Calculated properties

compound, symmetry, functional, remark, result
AgAu₂, Pnma, mBEEF, -, DOS within ~0.4 eV of EF 0.257 states/eV per atom
Pb₄Sr₄S₄TeSe₃, R3m, AM05, doubtful: it includes the strain energy of another functional's geometry, ΔHf -1.22 eV per atom